Calculated properties

Task: estimate the hybrid DFT (HSE06) result for K<sub>4</sub>ZnCdPbSn in Cm (remark: doubtful: it includes the strain energy of another functional's geometry).
Answer: energy of mixing from K4Zn2PbSn and K4Cd2PbSn in the Amm2 structure 0.081 meV/atom